Computed values

When orthorhombic C9CsNi3ThY3 (Pmn2_1) is calculated with r2SCAN, the formation energy is -0.30 eV per atom.
We ran G₀W₀@r2SCAN (with r2SCAN's spin-orbit coupling added) on trigonal Cs3Nb2O8Sc (P-3m1) and found that its smallest direct bandgap in single-shot GW (G₀W₀) with spin–orbit effects is 6.84 eV and its calculated G₀W₀+SOC gap difference Eg(direct) − Eg(fundamental) is 0.11 eV.
When the junction between SiGe (Ge fraction 0.8125) and Si (substrate: Si0.5Ge0.5(001)) is calculated with HSE06 + SOC, the CBO (second layer − the first layer) is -0.610 eV, the VBO (first layer − the second layer) is 0.590 eV, the calculated energy gap of the first layer is 0.812 eV and the calculated energy gap of the second layer is 0.793 eV.
When Ta2N3F (C2/m) (partner: Cu(001)) is calculated with r2SCAN+rVV10, the interfacial adhesion work W_adh with Cu(001) at the r²SCAN+rVV10 level is 0.36 J/m², the r2SCAN+rVV10 wetting ratio with Cu(001) is 0.09 and the Cu(001) interface energy σ_int from r2SCAN+rVV10 is 2.21 J/m².
When CdP2(100) covered by tetragonal GeO2(100) is calculated with r2SCAN+rVV10, the W_sep is 0.270 J/m², the shortest nearest-neighbour distance across the interface is 2.60 Å and the interface dipole is 0.394 eV.
When TiGe2 deposited on CdSe(10-10) is calculated with r2SCAN, the interfacial energy is 0.586 J/m².
When MgS(100) covered by Nb5Si3(100) is calculated with r2SCAN+rVV10 (remark: this method failed a lab check: work of separation), the W_sep is 1.41 J/m².
When the HfC(001)/Re(0001) interface is calculated with r2SCAN+rVV10, the W_sep is 3.67 J/m², the work of adhesion Wad (at most 2γ_metal) is 3.67 J/m², the equilibrium contact angle is 81.6 deg and the interfacial separation is 2.28 Å.
When CaF2(111) on top of Nd2O3(01-11), lattice match 2 is calculated with r2SCAN+rVV10 with HSE06 band edges (remark: 4f levels left out), the VBO (film − the substrate) is -3.65 eV and the CBO (film − the substrate) is 0.575 eV.
When MgCl2(0001) on top of Rb2Se(111) is calculated with r2SCAN+rVV10 with HSE06 band edges, the VBO (film − the substrate) is -5.37 eV and the CBO (film − the substrate) is -0.998 eV.
We ran HSE06 + SOC on the junction between MgSe and GaAs (substrate: In0.3125Ga0.6875As(110)) and found that its VBO (first layer − the second layer) is -1.89 eV, its calculated energy gap of the first layer is 3.50 eV and its calculated energy gap of the second layer is 0.852 eV.
We ran r2SCAN+rVV10 on 1L SnS2/Ag(111) and found that its ideal work of separation (unrelaxed) is 0.902 J/m², its interfacial spacing is 2.39 Å, its contact work function is 4.50 eV and its vacuum level shift on adding the 2D layer is 0.564 eV.
We ran r2SCAN+rVV10 with HSE06 band edges on Li2ZrF6(10-10) on top of GeF2(101) and found that its VBO (film − the substrate) is -3.06 eV and its CBO (film − the substrate) is 0.778 eV.
We ran r2SCAN on hexagonal C4Ga2Ti9Zn3 (P-6m2) (remark: the magnetic order is undecided) and found that its maximum local moment m_max is 0.88 μ_B, its μ_0M_s is 0.06 T, its magnitude of the spin polarization at the Fermi level is 1 % and its min(E_non-FM) − EFM is 0.0 meV per magnetic atom.
When P42/mnm IrO2(100) on Pm-3m ZrRh3(110) is calculated with r2SCAN+rVV10, the W_sep is 3.54 J/m², the shortest nearest-neighbour distance across the interface is 2.00 Å and the Φ(film) − Φ(substrate) is 2.32 eV.
When the 2D heterostructure TeO2/HfNCl is calculated with r2SCAN+rVV10 with HSE06 band edges (remark: this method failed a lab check: barrier for holes), the VBO (bottom layer − the top layer) is -0.865 eV.
When rhombohedral LaAlO3(10-14) covered by LaFeO3(100) is calculated with r2SCAN+rVV10, the W_sep is 3.33 J/m², the shortest nearest-neighbour distance across the interface is 1.87 Å and the interface dipole is 0.0503 eV.
When tetragonal As8Be3Ge4Zn (P-4) is calculated with r2SCAN, the modulus of rigidity is 54 GPa and the Young's modulus E is 131 GPa.
When the junction between CdTe and ZnMgTe (Zn fraction 0.25) (substrate: Zn0.25Mg0.75Te(001)) is calculated with HSE06 + SOC, the CBO (second layer − the first layer) is 0.783 eV, the VBO (first layer − the second layer) is 0.597 eV, the calculated energy gap of the first layer is 1.24 eV and the calculated energy gap of the second layer is 2.62 eV.
When Y3Al5O12(110) on top of PbS(110) is calculated with r2SCAN+rVV10 with HSE06 band edges, the VBO (film − the substrate) is -3.07 eV and the CBO (film − the substrate) is 2.73 eV.
We ran r2SCAN on LaPt3 (Pm-3m) and found that its magnetic moment per atom is 0.00 μ_B/atom.
When RbCl(100) on top of CaO(100), lattice match 2 is calculated with r2SCAN+rVV10 with HSE06 band edges, the VBO (film − the substrate) is -2.13 eV and the CBO (film − the substrate) is -1.15 eV.
We ran r2SCAN+rVV10 with HSE06 band edges on NaCl(100) on top of SiS2(010) and found that its VBO (film − the substrate) is -0.562 eV and its CBO (film − the substrate) is 2.25 eV.
When monoclinic GaGeN3Sr (P2_1) is calculated with r2SCAN, the theoretical density is 5.51 g/cc, the formation energy ΔEcp relative to the most competing phases is 17 meV/atom and the cohesive energy is 4.48 eV per atom.
We ran HSE06 + SOC on the junction between InGaAs (In fraction 0.6875) and In0.1875Al0.75Ga0.0625As0.4375Sb0.5625 (substrate: In0.75Al0.25As(001)) and found that its CBO (second layer − the first layer) is 1.22 eV, its VBO (first layer − the second layer) is -0.116 eV, its calculated energy gap of the first layer is 0.405 eV and its calculated energy gap of the second layer is 1.50 eV.
When Sc5Zr4N10 (C2/m) is calculated with r2SCAN, the theoretical density is 5.25 g/cc, the formation energy ΔEcp relative to the most competing phases is 45 meV/atom, the cohesive energy is 6.77 eV per atom and the total DOS at the Fermi energy is 0.12 per eV per atom.
We ran r2SCAN+rVV10 with HSE06 band edges on AlGaN2(010) [wurtzite (10-10)] on top of Cu2HgSiS4(110) and found that its VBO (film − the substrate) is -1.54 eV and its CBO (film − the substrate) is 1.21 eV.
We ran r2SCAN+rVV10 with HSE06 band edges on BaSnO3(100) on top of La2O2S(0001) and found that its VBO (film − the substrate) is -1.18 eV and its CBO (film − the substrate) is -2.68 eV.
When Si(110) on top of Ca2GeO4(010) is calculated with r2SCAN+rVV10 with HSE06 band edges, the VBO (film − the substrate) is 3.46 eV and the CBO (film − the substrate) is -0.873 eV.